First-principles data

1. RbAlPH (P63mc): PBEsol lattice constant a 3.955 Å, lattice constant c 12.57 Å, density 2.816 g/cm³, mean distance to the nearest neighbour 2.100 Å